r2SCAN+rVV10 run on silver indium sulfide (110)/copper indium diselenide (110) interface, lattice match 2 finished: ideal work of adhesion = 1.12 J/m2, closest atomic contact across the interface = 2.27 angstrom, potential energy step across the interfacial dipole layer = 0.21 eV
r2SCAN+rVV10 run on lead fluoride (111)/calcium(111) interface (remark: the interface didn't stay intact) finished: interlayer distance at the interface = -2.65 angstrom
r2SCAN with hybrid band edges run on a-B0.9Hf0.1O1.55–silicon interface (remark: a learned potential made the glass; this method failed its lab check) finished: conduction band offset (CBO, B0.9Hf0.1O1.55 relative to Si) = 2.828 eV, valence band offset (VBO, barrier for holes) = 5.524 eV
r2SCAN+rVV10 with HSE06 band edges run on copper aluminum diselenide (110)/copper(I) bromide (110) heterojunction (remark: this method missed its lab check) finished: VBO (CuAlSe2 − CuBr) = 0.03 eV, CBO (CuAlSe2 − CuBr) = 0.15 eV
r2SCAN+rVV10 run on BST50(100) [perovskite (110)]/RbErO2(10-11) interface finished: ideal work of separation (W_sep) = 1.08 J/m2, minimum distance across the interface d_min = 1.87 angstrom, dipole potential step across the interface = 3.09 eV
dielectric-dependent PBE0 run on amorphous Si0.6Hf0.4O2 on monolayer WS2 (remark: a learned potential made the glass; this method failed its lab check) finished: theoretical E_g (insulator) = 7.980 eV
r2SCAN+rVV10 run on tungsten dioxide (111)/platinum(001) interface (remark: this method failed its lab check) finished: separation work = 2.24 J/m2, effective work of adhesion min(W_sep, 2γ_metal) = 2.24 J/m2, wetting angle = 96 deg
r2SCAN+rVV10 run on aluminum phosphide (110)/germanium(110) heterojunction, lattice match 3 (remark: this method missed its lab check) finished: VBO (AlP − Ge) = -1.70 eV, CBO (AlP − Ge) = -0.19 eV
r2SCAN+rVV10 run on P21/m MoTe2(001) on R-3 ZnSnF6(01-12) (remark: this method failed a lab check: work of separation) finished: ideal work of separation (W_sep) = 0.20 J/m2
r2SCAN+rVV10 with HSE06 band edges run on Pnma BaCO3(001) on C2/m GaTe(20-1) finished: VBO (BaCO3 − GaTe) = -0.66 eV, CBO (BaCO3 − GaTe) = 3.95 eV
DFT (r2SCAN) run on Hf5Si3 on AlN(000-1) finished: specific interface energy γ_i = 2.08 J/m2
r2SCAN+rVV10 run on PtIn2(111)/tungsten trioxide (001) interface (remark: this method failed a lab check: work of separation) finished: ideal work of separation (W_sep) = 0.68 J/m2